Computed values

hexagonal AlCu10Pt [P-62m] by MACE-MPA-0 (machine-learned potential) => Hill-averaged shear modulus G_H 45.43 GPa, Hill-averaged Young's modulus 122.7 GPa, C11 205.7 GPa, C12 126.8 GPa, C13 80.98 GPa, C33 244.5 GPa
monoclinic AgAuCdO2 [C2/c] by SevenNet-0 (machine-learned potential) => Hill-averaged shear modulus G_H 9.64 GPa, Hill-averaged Young's modulus 26.34 GPa, Poisson's ratio (Voigt–Reuss–Hill average) 0.366, longitudinal sound speed in the polycrystalline material 2.391 km/s, polycrystalline shear wave velocity 1.099 km/s, elastic-constant Debye temperature T_D 138.9 K
orthorhombic HgMg2SSe2 [Cmc21] by MACE-MPA-0 (machine-learned potential) => Hill-averaged shear modulus G_H 16.28 GPa, Hill-averaged Young's modulus 43.72 GPa, Poisson's ratio (Voigt–Reuss–Hill average) 0.342, longitudinal sound speed in the polycrystalline material 3.893 km/s, polycrystalline shear wave velocity 1.906 km/s, elastic-constant Debye temperature T_D 212.2 K
tetragonal CoGe4Nb4Ni3 [I-42m] by PET-OMat-S (machine-learned potential) => Hill-averaged shear modulus G_H 85.69 GPa, Hill-averaged Young's modulus 222.6 GPa, C11 349.9 GPa, C12 55.68 GPa, C13 139.3 GPa, C33 293.3 GPa
tetragonal Co3Pt [I4/mmm] by MACE-MPA-0 (machine-learned potential) => Hill-averaged shear modulus G_H 114.4 GPa, Hill-averaged Young's modulus 292.7 GPa, C11 328.5 GPa, C12 169.4 GPa, C13 164.9 GPa, C33 336.4 GPa
rhombohedral Hg3STe3Zn [R3m] by SevenNet-0 (machine-learned potential) => Hill-averaged shear modulus G_H 8.74 GPa, Hill-averaged Young's modulus 24.29 GPa, C11 48.60 GPa, C12 29.23 GPa, C13 28.83 GPa, C33 61.19 GPa
tetragonal ClCsF [I4/mmm] by PBEsol+D3 => Hill-averaged shear modulus G_H 8.06 GPa, Hill-averaged Young's modulus 21.46 GPa, C11 28.22 GPa, C12 16.37 GPa, C13 12.57 GPa
trigonal Ge4SSn2Te5 [P3m1] by DFT-PBEsol => Hill-averaged shear modulus G_H 29.77 GPa, Hill-averaged Young's modulus 72.64 GPa, C11 97.67 GPa, C12 20.95 GPa, C13 27.57 GPa
RhZn7 [Fm-3m] by DFT-r2SCAN => Hill-averaged shear modulus G_H 40.51 GPa, Hill-averaged Young's modulus 109.5 GPa, C11 148.2 GPa, C12 109.6 GPa, C44 66.17 GPa, Poisson's ratio (Voigt–Reuss–Hill average) 0.351
BaSnV2O8 [P-3m1] by DFT-r2SCAN => Hill-averaged shear modulus G_H 29.93 GPa, Hill-averaged Young's modulus 78.53 GPa, C11 140.2 GPa, C12 70.65 GPa, C13 36.29 GPa
rhombohedral Cl3H4NSn [R3] by rev-vdW-DF2 => Hill-averaged shear modulus G_H 5.12 GPa, Hill-averaged Young's modulus 13.87 GPa, C11 26.55 GPa, C12 19.64 GPa, C13 11.66 GPa
YWO4 [I41/a] by PET-MAD-S 1.6 (machine-learned potential) => Hill-averaged shear modulus G_H 31.39 GPa, Hill-averaged Young's modulus 88.11 GPa, C11 247.4 GPa, C12 148.8 GPa, C13 91.25 GPa, C33 227.1 GPa
rhombohedral Hg3Te7Zn4 [R3m], R3m ordered phase, 43% dissimilar pairs by PET-OMat-S (machine-learned potential) => Hill-averaged shear modulus G_H 16.83 GPa, Hill-averaged Young's modulus 43.92 GPa, C11 62.37 GPa, C12 25.38 GPa, C13 22.54 GPa, C33 71.91 GPa
cubic GaMn3 [Pm-3m] by DFT-r2SCAN (remark: doubtful: the cell is unstable against strain in DFT) => Hill-averaged shear modulus G_H 64.46 GPa, Hill-averaged Young's modulus 161.1 GPa, C11 164.8 GPa, C12 78.41 GPa, C44 84.30 GPa, Poisson's ratio (Voigt–Reuss–Hill average) 0.250
monoclinic InScSr2Te4 [P2/m] by DFT-PBEsol => Hill-averaged shear modulus G_H 22.91 GPa, Hill-averaged Young's modulus 57.33 GPa, Poisson's ratio (Voigt–Reuss–Hill average) 0.251, longitudinal sound speed in the polycrystalline material 3.553 km/s, polycrystalline shear wave velocity 2.048 km/s, elastic-constant Debye temperature T_D 212.9 K
rhombohedral Ag3Al3Ni [R3m] by EAM (force field) => Hill-averaged shear modulus G_H 33.78 GPa, Hill-averaged Young's modulus 91.61 GPa, C11 168.0 GPa, C12 87.86 GPa, C13 74.77 GPa, C33 146.6 GPa